Simulation summary

r2SCAN gives In1 N2 Si1 Ti4 (P-6m2, No. 187) an atomic volume of 13 Å3/atom.
r²SCAN+rVV10 predicts that Br1 I5 Sr3 (P2/m, No. 10) has an atomic volume of 45 Å3/atom.
r2SCAN predicts that Au5 La6 Ru1 (Immm, No. 71) has an absorption cross section per unit volume of a small sphere in water from 400 to 700 nm of 23 μm²/μm³ and an absorption cross section per unit volume of a small sphere in water from 700 to 1350 nm of 7.1 μm²/μm³.
r2SCAN gives the 237Np Mössbauer spectrum of Na4Np3PuS8 (R-3m) a neptunium isomer shift referenced to NpAl2 of 22 mm/s.
r2SCAN predicts that Mn1 Ni1 Si2 Zr1 (I-4m2, No. 119) has a d(log moment)/d(log volume) of 1.83 and a bulk modulus B of 144 GPa.
r2SCAN predicts that Fe8 Y3 Zr1 (R3m, No. 160) has a net spin moment of 1.2 Bohr magnetons per atom.
HSE06 gives Ag1 In1 S4 Sb1 (Imma, No. 74) a calculated band gap in the presence of spin-orbit coupling of 0.00 eV.
r2SCAN predicts that Y3Au2Zn2Si4 (Immm) has an average atomic basin volume of yttrium from Bader analysis of 15.6 Å^3, an average atomic basin volume of gold from Bader analysis of 27.5 Å^3, an average atomic basin volume of zinc from Bader analysis of 15.3 Å^3 and an average atomic basin volume of silicon from Bader analysis of 19.4 Å^3.